Simulation summary

Crystal & Symmetry & Case & Functional & Remark & Result \\
\hline
bare NiAl(110) & - & ordered monolayer of the phosphonic acid C2H7O3P (R-PO(OH)2 → RPO3H* + ½ H2, R = ethyl) & rev-vdW-DF2 & not checked against measurements; a small difference, which magnifies errors & reaction energy per additional molecule as coverage goes from 3.46 to 4.33 nm⁻² (negative if favourable) -2.5 eV \\
cubic Y$_{2}$O$_{3}$ & - & Ni at an interstitial site, atoms exchanged with reservoirs of the pure elements & HSE06 & a lower state may be missing; a hybrid suits this metal reservoir poorly; not checked against measurements & E$_{form}$ (E$_{F}$ at midgap) 1.82 eV; thermodynamically stable charge state at E$_{F}$ = E$_{VBM}$ + E$_{g}$/2 1 e; formation energy at the VBM for charge state +3 -4.10 eV; formation energy at the VBM for charge state +2 -3.82 eV; formation energy at the VBM for charge state +1 -1.01 eV; formation energy at the VBM for charge state 0 2.83 eV \\
the reaction SiH3N(CH3)2* → N(CH3)2* + SiH3* on Ni/Si-terminated NiSi(010) (axes b < a < c) & - & - & harmonic transition-state theory on optB88-vdW//rev-vdW-DF2 & the same calculation in rev-vdW-DF2 missed its lab check on barriers & 200 °C forward rate constant, log10(k/s⁻¹) 10.4; 300 °C forward rate constant, log10(k/s⁻¹) 11.1; 400 °C forward rate constant, log10(k/s⁻¹) 11.5; log10 of the probability of reaction per surface impingement from the gas at 300 °C 0.0 \\
amorphous In-Ga-Zn oxide (In:Ga:Zn = 2:3:1) & - & O atom (bonded to 2 In, 1 Ga and 1 Zn; 2.97 Å from the defect) at an O vacancy (charge +2; the missing O was bonded to 1 In and 2 Ga; nearest metals Ga at 2.2 Å, In at 2.2 Å, Ga at 2.8 Å, Zn at 3.0 Å and In at 3.1 Å) & r2SCAN & such values missed their lab check; a learned potential made the glass & ¹⁷O quadrupole coupling constant (C_Q) -3.31 MHz; η$_{Q}$ 0.54 \\
SiH$_{3}$CH$_{3}$* dissociating into SiH$_{2}$CH$_{3}$* and H* on Ru/Si-terminated RuSi (CsCl type) (110) precovered with 3.1 PF$_{3}$ per square nanometre & - & slab area 0.97 × 10⁻¹⁴ cm² per cell & rev-vdW-DF2 & - & TS Si···H distance (bond cleavage) 3.28 Å; transition-state imaginary-mode wavenumber with immobile slab atoms, sign dropped 447 cm-1; Bader charge on the adsorbate in the transition state (net) -0.11 e; ΔE$_{ZPE}$‡ for the forward reaction -0.07 eV \\
initially unpassivated, dimerized diamond (100) in the symmetric (2×1) structure, after adsorbing 4.0 chlorine atoms per nm² & - & reaction HCl(g) → Cl(surface) + 1/2 H2(g), periodic surface cell, 1.01 nm² in area & HSE06//r²SCAN+rVV10 & r2SCAN+rVV10 missed its lab check on metals; r2SCAN+rVV10's magnetism here may be an artefact & mean reaction energy between zero coverage and this coverage -1.07 eV \\
amorphous As2Se3 & - & reaction Se-Se + HF → Se-F + H-Se of one molecule with one Se-Se bond, at one 2.37 Å bond picked as typical, with the attacked Se bonded to 1 Se and 1 As, and the leaving Se to 1 Se and 1 As at an angle of 90° to the bond & transition-state theory on r²SCAN+rVV10 & not checked against measurements; a learned potential made the glass; other bonds change too; no tunnelling or back reaction & log10 of the attempt frequency in s⁻¹ at 900 °C, including the zero-point energy factor 12.4 \\
corundum (Al$_{2}$O$_{3}$) & - & pair made of Y on the Al site and an O monovacancy, total magnetic moment 1 μB for q = -1 and 0 μB for q = -2 & DD-r²SCAN & the spin is unsure & (-/2-) thermodynamic transition level above the valence band edge 9.09 eV; (-/2-) thermodynamic transition level below the conduction band edge 1.06 eV \\
Si(100)-(2×1), with one F on each dimer atom & - & C atom (in C9H17N2Zr; bonded to 3 H and N; one of 4 alike) of reacted ZrCp(NMe2)3 (split into C9H17FN2Zr (with F from the slab, on F) and C2H6N (on Si)), coverage 0.85 per nm² & HSE06 ΔSCF on r²SCAN+rVV10 geometries & its lab check passed, but had no case like this; other products may be lower & C 1s core-level binding energy (CLBE, from the surface's pre-adsorption vacuum level, aligned to one measured peak) 291.20 eV \\
gas-phase protolysis Ir(Me-amd)(CO)2 + HI → IrI(CO)2 + HMe-amd & - & HMe-amd: N,N'-dimethylacetamidine, Me-amd: N,N'-dimethylacetamidinate & ωB97X-D3(BJ) & - & ΔS$_{r}$(T = 298 K, P = 1 bar) 45.5 J/(mol K); ΔZPVE from reactants to products 13.8 kJ/mol \\
amorphous indium gallium oxide with an atomic In:Ga ratio of 1:5 & - & O atom (neighbours Ga at 1.87 Å (which has 4 O), Ga at 1.93 Å (4 O), Ga at 1.95 Å (5 O); 2.26 Å from the defect) at an O vacancy (charge 0; the missing O was bonded to 1 In and 2 Ga; nearest metals Ga at 1.6 Å, Ga at 2.1 Å, In at 2.2 Å, Ga at 3.0 Å and Ga at 3.3 Å) & LAK on r²SCAN geometries & such values missed their lab check; a learned potential made the glass & ¹⁷O quadrupole coupling constant (C_Q) 5.36 MHz; η$_{Q}$ 0.53 \\
BN & F$\bar{4}$3m, No. 216 & pair made of Mg on the B site and Si on the B site, charge +1, spin 1/2, about Cs symmetry, nucleus: N with 4 B at 1.56 to 1.57 Å, 2.32 Å from the atom with the most spin & HSE06 & - & isotropic hyperfine parameter A$_{iso}$ of ¹⁴N 5.60 MHz; axial part b of the ¹⁴N hyperfine interaction (A∥ = a$_{iso}$ + 2b) 4.70 MHz; ¹⁴N quadrupole coupling constant e²qQ/h 0.61 MHz; quadrupolar asymmetry parameter η$_{Q}$ 0.08; local spin population from Voronoi analysis 0.072 electrons; site-projected net spin of s character (PAW sphere) 0.003 electrons \\
OH-terminated SiO$_{2}$(101) (α-cristobalite, single silanols, 4.9 OH nm⁻²) & - & etch step (*CH2)2(*O)SiF + H(g) → (*CH2)2SiF• + *OH (H• breaking the Si-O back bond, from the O side; CH2 in place of two of the site's O neighbours), simulation box with 1.63 nm² in-plane area & transition-state theory on HSE06-D3(BJ)//r²SCAN+rVV10 with a ωB97M-V cluster correction & r2SCAN+rVV10 missed its lab check on barriers; a lower path may exist; semilocal DFT tends to lower or remove radicals' barriers & log₁₀[r(1 Torr, 25 °C)/s⁻¹] for reaction from the gas phase (r per free site) -29.1; log₁₀[r(1 Torr, 250 °C)/s⁻¹] for reaction from the gas phase (r per free site) -14.4; log₁₀[r(1 Torr, 600 °C)/s⁻¹] for reaction from the gas phase (r per free site) -6.5 \\
magnesium oxide (MgO) & - & Tc on the Mg site, total magnetic moment 3 μB for q = +2 and 2 μB for q = +1 & HISS & such values missed their lab check & vertical optical emission energy, conduction band to defect, charge +2 before capture 3.15 eV; E$_{abs}$ for electron photoemission to the conduction band from q = +1 (vertical) 5.67 eV; classical (Franck-Condon) emission energy for radiative hole capture at charge +1 2.14 eV; vertical absorption energy for exciting a valence band electron to the defect at charge +2 4.66 eV \\
Ge-Si bond breaking by OH⁻(aq) in SiGe modeled as a GeH$_{2}$(SiH$_{3}$)-SiH$_{3}$ cluster & - & explicit solvation by 4 extra waters, 1 molar etchant, direct channel, not via an adduct & LC-ωPBE-D3(BJ)/SMD//B3LYP-D4 & this method missed its lab check; ωB97M-V's barriers for Ge and SiGe are far above those from measured etch rates & ΔG‡(25 °C, largest rise from reactants or any earlier minimum) 131.1 kJ/mol; log10(k$_{Eyring}$/s⁻¹) per bond at 25 °C with 1 mol/L etchant -10.2 \\
amorphous InGaZnO_x (In/Ga/Zn molar ratio 3/1/2) & - & In atom (bonded to 6 O; 3.82 Å from the defect) at an O vacancy (charge 0; the missing O was bonded to 1 In and 2 Zn; nearest metals Zn at 1.7 Å, Zn at 1.8 Å, In at 1.8 Å, In at 3.2 Å and Ga at 3.5 Å) & HSE06 on r²SCAN geometries & such values missed their lab check, which had only other elements; a learned potential made the glass & ¹¹⁵In nuclear quadrupole coupling constant (C_Q) -260 MHz \\
single Ti atom on freestanding pristine monolayer MoSe$_{2}$ in the 1H phase & - & - & RPBE on r²SCAN+rVV10 geometries & not checked against measurements; the saddle is unconfirmed; a trap on the path costs more to leave; the highest hop lies on one face, not in the crossing; assumes that the spin changes freely & E$_{b}$ for penetration through the sheet, from the landing site 0.28 eV \\
rutile TiO$_{2}$ supercell (16 formula units) with 2 La and 1 W substituting for Ti atoms & - & lowest-energy ordering found, stress-free lattice, symmetry P1, ideal rutile axes chosen so that a ≤ b, single domain, mechanically clamped response at 0 K & PBEsol & the same calculation in r2SCAN+rVV10 missed its lab check; the rutile cell is partly reconstructed; the rutile cell can't hold a distortion that may lower it; the cell is polar, so this may be a frozen ferroelectric's response; undoped rutile TiO2 comes out much too soft & directionally averaged static relative permittivity ε$_{r}$ 55.3; static ε$_{r}$ (E ∥ a) 57.3; static κ along the b axis 52.6; static permittivity ε$_{c}$ 56.2 \\
ligand-exchange pathway from TaHCl$_{4}$ + SiH$_{4}$ to TaH$_{2}$Cl$_{3}$ + SiH$_{3}$Cl in the gas phase & - & - & ωB97M-V//ωB97X-D3(BJ) & not checked against measurements & enthalpy of reaction at 298 K 54.9 kJ/mol; reaction free energy ΔG at 100 °C and 1 bar 48.5 kJ/mol; reaction free energy ΔG at 200 °C and 1 bar 46.7 kJ/mol; reaction free energy ΔG at 300 °C and 1 bar 44.9 kJ/mol; reaction free energy ΔG at 400 °C and 1 bar 43.1 kJ/mol \\
bilayer of BiTeI (Te-Bi-I from the bottom) with its upper layer shifted 7/12 of the cell's long diagonal from AbC CaB stacking & - & lateral sites named A, B, C from below, anions in upper case, cations in lower case, AbC AbC at 1/3 & r²SCAN+rVV10 & not checked against measurements & E$_{rel}$ (reference: AbC AbC stacking) 16.12 meV per unit cell; van der Waals gap (distance between facing atomic planes) 3.431 Å; potential step (top vacuum minus bottom vacuum) -793.4 mV \\
reaction ScCp2Cl* → Sc(cyclo[CCHCHCHCH])CpCl* + H* on Al/Sc-terminated Al3Sc(111) precovered with 5.4 C2H5 per nm² & - & slab area 2.03 × 10⁻¹⁴ cm² per cell & optB88-vdW//rev-vdW-DF2 & the same calculation in rev-vdW-DF2 missed its lab check on clean surfaces' barriers; the barrier may be too high, as the path starts above the reactants' lowest state & barrier height from the adsorbed reactant to the transition state 2.11 eV; E$_{TS}$ relative to the gas-phase reactant 1.18 eV \\
anatase TiO$_{2}$(001) hydroxylated to 4.7 terminal OH groups/nm² & - & Al atom (in AlCl2; bonded to 2 Cl, and to 2 O of the surface) of the adsorbed product of the step O-H* + AlCl3 → O-AlCl2* + HCl, at a coverage of 0.78/nm² & PBEsol ΔSCF on r²SCAN+rVV10 geometries & its lab check passed, but had no case like this; the real surface's full reconstruction is left out; its calibration, in a metal, may not carry over; the product may have lower forms & Al 2p3/2 core-level binding energy (CLBE, from the surface's pre-adsorption vacuum level, aligned to one measured peak) 79.69 eV \\
a single Co adatom on Al(111) with Bi in a quarter of its top layer & - & - & transition-state theory on RPBE & not checked against measurements; the adatom is metastable, as it's lower once it enters or rearranges the surface; the adatom is partly embedded, or the surface buckles under it; the added element's arrangement is assumed; the prefactor is assumed, and may be tenfold off; only a scale, as the barrier is under 3 kT & rate constant k$_{ex}$(250 °C) per path for exchange with a surface atom 6.7e+11 s⁻¹; rate constant k$_{ex}$(400 °C) per path for exchange with a surface atom 1.6e+12 s⁻¹ \\
clean (0001) surface of β-Si$_{3}$N$_{4}$ & - & surface N atom (bonded to 2 Si, and to Zr of the adsorbate; 0.2 Å below the adsorbate-free surface's top heavy atom; one of 3 alike) beside intact adsorbed Zr(NMe2)4, at a coverage of 0.67/nm² & r²SCAN+rVV10 & the surface is metastable, as it has a lower form; partly dissociated, with a bond stretched by over 18% & smallest bond length d(N–Si) 1.69 Å; longest N–Si bond length 1.74 Å; distance from surface N to the bonded Zr atom of the adsorbate 2.36 Å \\
Ru & Fm$\bar{3}$m, No. 225 & under equibiaxial tensile strain in the (110) plane, relaxed along the normal & r2SCAN & past the first instability in r2SCAN & volume strain ε$_{V}$ at 15% in-plane biaxial strain 22.8 %; volume strain ε$_{V}$ at 16% in-plane biaxial strain 23.6 % \\
gas-phase HCl activation by Mo(CH$_{2}$CHCHCH$_{2}$)$_{2}$ through oxidative addition to yield MoH(CH$_{2}$CHCHCH$_{2}$)$_{2}$Cl & - & - & ωB97X-D3(BJ) & a species has a lower, rearranged form & ΔS$_{r}$(T = 298 K, P = 1 bar) -166.7 J/(mol K); ΔZPVE from reactants to products 19.3 kJ/mol \\
amorphous InGaZnO4 (cooled at 3 K/ps) & - & O atom (bonded to 1 In, 1 Ga and 1 Zn; 3.66 Å from the defect) at an O vacancy with one H 2.4 Å away (charge -1; as H on metal; the missing O was bonded to 2 Ga and 1 Zn; the metals nearest to the vacant site are Zn at 1.4 Å, Ga at 1.4 Å, Ga at 2.0 Å, Zn at 3.4 Å and Zn at 3.7 Å) & LAK on r²SCAN geometries & such values missed their lab check; a learned potential made the glass; it may ionize in a larger cell; metals trap two of the electrons, and in HSE06 such forms are almost never as stable as charge +1 & ¹⁷O quadrupole coupling constant (C_Q) 4.17 MHz \\
amorphous In-Ga-Zn oxide (In:Ga:Zn = 4:2:3) & - & Ga atom (neighbours O at 1.82 and 1.97 Å; H at 1.68 Å; nearest metal Zn at 2.76 Å; 1.68 Å from the defect) with the most spin in its sphere at an O vacancy holding one H (charge 0; as H on metal; the missing O was bonded to 1 In, 1 Ga and 1 Zn; nearest metals Ga at 2.1 Å, Zn at 2.2 Å, In at 2.5 Å, Zn at 3.0 Å and Zn at 3.5 Å) & LAK on r²SCAN geometries & a learned potential made the glass; it may ionize in a larger cell; this form is never the stable one in HSE06 & spin-up minus spin-down s-electron count in the atomic PAW sphere 0.149 electrons; p contribution to the atom's net spin in its projector augmented-wave (PAW) sphere 0.121 electrons; net spin of d character in the atom's projector augmented-wave sphere -0.003 electrons \\
4H-SiC (P63mc) with a substitutional V concentration of 1.3×10²¹/cm³ (2.78% of Si lattice sites) & - & ordered array of neutral impurities on quasi-cubic (k) sites, 4 nearest-neighbor C, pure host's r2SCAN lattice, local symmetry C$_{1h}$, spin-orbit coupling neglected & LAK on r²SCAN geometries & not checked against measurements; another form is close in energy, and other methods may prefer it & calculated mean energy of the second-lowest majority-spin impurity band in the gap above the valence band edge 2.07 eV; calculated bottom of the second majority-spin impurity band from the bottom of the gap, above the valence-band edge 1.98 eV; calculated top of the second-lowest majority-spin impurity band in the gap above the valence band edge 2.13 eV; filling of the second-lowest majority-spin impurity band in the gap 0.0 %; share on V of the second-lowest majority-spin impurity band in the gap 85 %; percentage of the second-lowest-energy majority-spin dopant-induced gap band residing on atoms next to vanadium 3 % \\
phosphorus-doped oxide (PSG) with 1 P per 8 Si (Si$_{32}$P$_{4}$O$_{74}$ cell) & - & reaction P-O + HBr → P-Br + H-O of one molecule with one P-O bond, one representative bond, r = 1.55 Å, attacked atom P (neighbors O ×4), leaving atom O (neighbors P ×1, Si ×1, bond angle 152°) & r²SCAN+rVV10 & this method missed its lab check on reaction energies; the glass is a bond-switching model & ΔG$_{rxn}$ (25 °C, each gas at 1 bar) 1.80 eV; ΔG$_{rxn}$ (400 °C, each gas at 1 bar) 2.42 eV; ΔG$_{rxn}$ (900 °C, each gas at 1 bar) 3.21 eV \\
amorphous In-Ga-Zn oxide (In:Ga:Zn = 1:3:6) & - & Zn atom (bonded to 5 O; 2.66 Å from the defect) at interstitial H (charge +1; as a hydroxyl; nearest metals Zn at 2.3 Å, Ga at 2.5 Å, Ga at 2.6 Å, Zn at 2.7 Å and Ga at 3.1 Å) & r2SCAN & not checked against measurements; a learned potential made the glass; without the cell's charged background, about 0.2 eV higher per unit of positive charge; with the core hole its sign may differ & Zn 1s XPS binding energy shift (initial-state approximation) referenced to the mean of all Zn sites in the defect-free film 0.37 eV; initial-state zinc 1s core-electron binding energy minus that of the same atom without the defect 0.40 eV \\
Si2N2O & Cmc21 & Bi on Si's site, net spin 0 μB at charge -1 and 1 μB at charge -2 & DD-r²SCAN & it has rearranged away from the named sites; one charge is never the lowest (negative U); such values missed their lab check & luminescence band width at 0 K for capture of a hole by the defect with charge -2 0.49 eV \\